Computed values

| Crystal | Space group | Functional | Current spin polarization P (majority minus minority) [%] | Minimum directional plasma frequency [eV] | Intraband plasma frequency maximised over crystal directions [eV] | Resistivity–MFP product [10⁻¹⁶ Ω m²] | ρ × λ (best axis) [10⁻¹⁶ Ω m²] | Highest ρλ among the transport axes [10⁻¹⁶ Ω m²] |
|---|---|---|---|---|---|---|---|---|
| AlNi2Ca | Pmma | DFT-r2SCAN | 0.00 | 4.01 | 4.83 | 12.1 | 10.1 | 14.4 |
| Ni12CoGe3 | P4/mmm | DFT-r2SCAN | 36 | 1.64 | 2.49 | 22.6 | 19.0 | 36.5 |
| WZrSi | Pnma | DFT-r2SCAN | 0.00 | 2.70 | 3.59 | 21.8 | 17.0 | 28.8 |
| CuIrLu | Imma | DFT-r2SCAN | 0.00 | 3.88 | 4.26 | 14.4 | 12.6 | 16.4 |